Computed values

We ran HSE06 on SeOF2 [Pca21] and found that its theoretical direct band gap is 5.54 eV and its bandgap calculated with spin–orbit coupling (SOC) is 5.53 eV. We ran r2SCAN on the (110) surface of LiSr6Mg23 [Fm-3m] and found that its surface energy σ is 0.67 J/m2.